{"compound": "Rh3Mn2Ge (11-20)", "space_group": "P-3m1, no. 164", "system": "4.2 Å thick layer", "method": "r²SCAN", "density of states within about 0.2 eV of the Fermi level [states/eV per atom]": 0.712, "spin polarisation near the Fermi level [%]": 23.64, "largest spin moment on one atom [μB]": 4.211}
{"compound": "InMg2Ba6 (100)", "space_group": "Fmmm, no. 69", "system": "6.1 Å thick layer", "method": "BLYP", "density of states within about 0.2 eV of the Fermi level [states/eV per atom]": 1.085}
{"compound": "TiZr2Si2 (100)", "space_group": "P4/mbm, no. 127", "system": "6.8 Å thick layer", "method": "LDA", "density of states within about 0.2 eV of the Fermi level [states/eV per atom]": 1.299}
{"compound": "AlRu2La2 (100)", "space_group": "Immm, no. 71", "system": "8.0 Å thick layer", "method": "r²SCAN", "density of states within about 0.2 eV of the Fermi level [states/eV per atom]": 0.538}
{"compound": "In2Y6N (111)", "space_group": "Fm-3m, no. 225", "system": "11.1 Å thick layer", "method": "HSE06", "density of states within about 0.2 eV of the Fermi level [states/eV per atom]": 0.841}
{"compound": "BiRu2Sc", "system": "slab model of the (110) surface, ~9 Å thick, outermost Ru replaced by Os", "method": "WC", "density of states within about 0.2 eV of the Fermi level [states/eV per atom]": 0.823}
{"compound": "PbZr2C (11-20)", "space_group": "P63/mmc, no. 194", "system": "6.7 Å thick layer", "method": "vdW-DF", "density of states within about 0.2 eV of the Fermi level [states/eV per atom]": 0.721}
{"compound": "AlNi5", "space_group": "P-62m, no. 189", "method": "HISS", "density of states within about 0.2 eV of the Fermi level [states/eV per atom]": 0.341, "spin polarisation near the Fermi level [%]": -27.20, "largest spin moment on one atom [μB]": 0.839}
{"compound": "V6Ta7 (10-11)", "space_group": "R-3m, no. 166", "system": "12.9 Å thick layer", "method": "r2SCAN+rVV10", "density of states within about 0.2 eV of the Fermi level [states/eV per atom]": 1.055}
{"compound": "CaPtZn3", "system": "(110) film, about 10 Å thick ({112} on the underlying tetragonal axes), with Ba for the outermost Ca", "method": "PBEsol", "remark": "doubtful", "density of states within about 0.2 eV of the Fermi level [states/eV per atom]": 0.420}
{"compound": "PdPt5 (110)", "space_group": "P4/mmm, no. 123", "system": "7.8 Å thick layer", "method": "r²SCAN", "density of states within about 0.2 eV of the Fermi level [states/eV per atom]": 1.624}
{"compound": "In2Ba3Ge2 (100)", "space_group": "Immm, no. 71", "system": "8.9 Å thick layer", "method": "PBEsol", "density of states within about 0.2 eV of the Fermi level [states/eV per atom]": 0.849}
{"compound": "Zr2Ti2CN3", "space_group": "R3m", "system": "(11-20) surface, 4.7 Å film", "method": "WC", "density of states within about 0.2 eV of the Fermi level [states/eV per atom]": 0.390}
{"compound": "MnAuAg", "space_group": "I4mm", "system": "(110) surface, 11.8 Å film", "method": "LDA", "remark": "doubtful", "density of states within about 0.2 eV of the Fermi level [states/eV per atom]": 0.473}
{"compound": "Ag3Te (0001)", "space_group": "P63/mmc, no. 194", "system": "7.1 Å thick layer", "method": "LDA", "density of states within about 0.2 eV of the Fermi level [states/eV per atom]": 0.337}
{"compound": "Zr2Sn", "space_group": "P63/mmc", "method": "r2SCAN+D3(BJ)-ATM", "remark": "doubtful", "density of states within about 0.2 eV of the Fermi level [states/eV per atom]": 0.286}
{"compound": "IrLaMgGe2", "system": "slab model of the (100) surface, ca. 12 Å thick", "method": "rev-vdW-DF2", "density of states within about 0.2 eV of the Fermi level [states/eV per atom]": 0.528}
{"compound": "Mo3Ge2Si4 (101)", "space_group": "I4/mmm, no. 139", "system": "9.6 Å thick layer", "method": "BEEF-vdW", "density of states within about 0.2 eV of the Fermi level [states/eV per atom]": 0.449}
{"compound": "Cr2Mo (10-10)", "space_group": "P63/mmc, no. 194", "system": "12.4 Å thick layer", "method": "PBEsol", "density of states within about 0.2 eV of the Fermi level [states/eV per atom]": 1.326}
{"compound": "Sc8Te (10-10)", "space_group": "P-62m, no. 189", "system": "14.5 Å thick layer", "method": "r²SCAN", "density of states within about 0.2 eV of the Fermi level [states/eV per atom]": 1.224}
{"compound": "IrLiF6", "space_group": "R-3, no. 148", "method": "r²SCAN", "density of states within about 0.2 eV of the Fermi level [states/eV per atom]": 0.642, "spin polarisation near the Fermi level [%]": -100, "largest spin moment on one atom [μB]": 1.039}
{"compound": "Rh2Al3", "space_group": "P-3m1", "method": "r2SCAN+SOC", "density of states within about 0.2 eV of the Fermi level [states/eV per atom]": 0.550}
{"compound": "Ba3Au2Ge4", "system": "(001) film, about 9 Å thick (on the ordered crystal's own axes), with Sr for the outermost Ba", "method": "HSE03", "density of states within about 0.2 eV of the Fermi level [states/eV per atom]": 0.605}
{"compound": "Ti2PSe2", "space_group": "R-3m, no. 166", "system": "isolated sheet, 1 ML", "method": "HSE06+D3(BJ)", "density of states within about 0.2 eV of the Fermi level [states/eV per atom]": 0.319}